Simulation summary

With r2SCAN meta-GGA, we obtain for Mn2W3N5 [P-6m2, #187] a formation energy of -0.53 eV per atom.